DFT results

* Zr at a Σ = 19 (116)[1-10] symmetric tilt GB in body-centred cubic Mo, 0.61 nm² per solute atom: r2SCAN (remark: not checked against measurements) ΔE$_{seg}$,FS from substitutional bulk Mo, minimum-energy site on either fracture surface, negative if bound -1.27 eV